DFT results

According to HISS, ordered Hf0.8Zr0.2C in No. 87 has a computed band-gap energy of 0.0 eV.

According to MGGAC, Nb2GaC MAX phase in P63/mmc has a density of states within about 0.4 eV of the Fermi energy of 0.378 states/eV per atom.

According to r²SCAN, Ge substituting for Bi (site 2 of 3) in AgBi3O4Br2 in Amm2 (1 in 9) has a total spin moment ms of the cell of 1 μB and a largest local magnetic moment (spin contribution) of 0.196 μB.

At the PBEsol level, Hg8Se3STe4 in No. 5 shows an average volume per atom of 31 A^3/atom.

According to rev-vdW-DF2, substitutional Sn on the Al site (SnAl) in Al2CuRh3 in No. 123 (1 out of 8) (remark: doubtful: it includes the strain energy of another functional's geometry) has a ΔE_sub of 1.4 eV.

At the HSE06 level, a (0 0 1)-oriented surface of In2S2Se in No. 15 (8.9 Å thick) shows a computed band-gap energy of 2.5 eV.

According to PBEsol, a (1 0 0)-oriented surface of Y5CS5 in No. 12 (11.5 Å thick) has a work function φ of 3.5 eV.

According to HISS, the (110) surface of Nb2VAu in P4/mmm (11.4 Å film) has a work function φ of 4.4 eV.

At the optB88-vdW level, a (11-20)-oriented surface of PtRuBaO6 in No. 149 (10.5 Å thick) (remark: doubtful: the gap is so narrow that the bands may be crossed or inverted) shows a computed band-gap energy of 0.1 eV.

At the r²SCAN+SOC level, Au4AgCu2Sn5 in P3m1 shows a density of states within about 0.4 eV of the Fermi energy of 0.368 states/eV per atom.

At the PBEsol level, Co substituting for Cu (site 6 of 6) in Cu11Sb3 in Pm (1 in 22) (remark: doubtful) shows a total spin moment ms of the cell of 0.221 μB.

At the PBEsol level, a neutral Bi-on-Ag antisite in Pd5Ag2Bi in C2/m (32-atom cell) shows a density of states within about 0.4 eV of the Fermi energy of 0.449 states/eV per atom.

According to HSE06, Sn4AgAuPd2 in No. 164 (remark: doubtful: it includes the strain energy of another functional's geometry) has a formation enthalpy of -0.3 eV per atom.

At the r²SCAN+D3(BJ) level, substitutional F on the O site (FO) (site 2 of 3) in AgPd4O8 in No. 12 (1 out of 16) shows a density of states within about 0.4 eV of the Fermi energy of 0.390 states/eV per atom.

At the r²SCAN level, Ca2LaY in P4mm shows a density of states within about 0.2 eV of the Fermi energy of 1.393 states/eV per atom and an average band velocity magnitude at EF of 1.752 10⁵ m/s.

At the PBEsol level, V4Mo4Cr in I4/mmm shows an average volume per atom of 14 A^3/atom.